DFT results

DD-RSH-CAM run on MgZn7Se8 (space group F-43m), Ge on Mg's site, an ordered alloy finished: d_min(Ge–Se), q = +2 = 2.38 Å, Ge displacement from the ideal lattice site, charge state +2 = 0.01 Å, d_min(Ge–Se), q = 0 = 2.60 Å, Ge displacement from the ideal lattice site, charge state 0 = 0.22 Å